Simulation summary

* restructured C54 TiSi2(001) with 15.3 O nm⁻² adsorbed on the initially bare surface, reaction 1/2 O2(g) → O(surface), 1.57 nm² cell: r²SCAN+rVV10 (remark: not checked against measurements; a rebuilt layer, which a real surface needn't reach) integral reaction energy at this coverage, averaged from zero coverage -4.32 eV, avg. reaction energy, initial coverage 11.5 nm⁻², final coverage as stated -4.63 eV
* (101)-oriented alpha-cristobalite SiO2 with a silanol number of 4.9 OH/nm2 (all single silanols), reaction O-SiH(OH)2* + H2O → O-Si(OH)3* + H2 (co-reactant's ligand exchange; following O-H* + SiH(NMe2)3 → O-SiH(NMe2)2* + HNMe2 and then O-SiH(NMe2)2* + H2O → O-SiH(NMe2)(OH)* + HNMe2 and then O-SiH(NMe2)(OH)* + H2O → O-SiH(OH)2* + HNMe2; the grafted Si is bonded to one O of the surface), 1.63 nm² cell: transition-state theory on rev-vdW-DF2//r²SCAN+rVV10 (remark: r2SCAN+rVV10 missed its lab check on barriers; a higher saddle may lie on the way) log10 of the pseudo-first-order rate constant (s⁻¹) for reaction of a free site with the gas at 1 Torr and 100 °C -10.6, log10 of the pseudo-first-order rate constant (s⁻¹) for reaction of a free site with the gas at 1 Torr and 200 °C -8.0, log10 of the pseudo-first-order rate constant (s⁻¹) for reaction of a free site with the gas at 1 Torr and 300 °C -6.2, log10 of the pseudo-first-order rate constant (s⁻¹) for reaction of a free site with the gas at 1 Torr and 400 °C -5.0, lg(k/s⁻¹) for passage over the barrier from the adsorbed state at 100 °C -8.5, lg(k/s⁻¹) for passage over the barrier from the adsorbed state at 200 °C -4.0
* non-crystalline Ga2O3, O atom (bonded to 3 Ga at 1.85 to 1.95 Å) (the 3rd highest in coupling of 4 such), defect-free, quenched sample 7: LAK on r²SCAN geometries (remark: such values missed their lab check; a learned potential made the glass) ¹⁷O quadrupole coupling C_Q (eQV_zz/h) 5.17 MHz
* wurtzite AlN with P on 4.17% of the anion sites, stress-free, Al48P2N46 cell, uniform polarization reversal through the layered hexagonal structure: LDA (remark: not checked against measurements) polarization switching barrier 255.2 meV per formula unit, energy offset of the reversed-polarization state from the starting state, without dopant migration 0.0 meV per formula unit, spontaneous polarization Ps (half the switched charge along c) 131.7 μC/cm²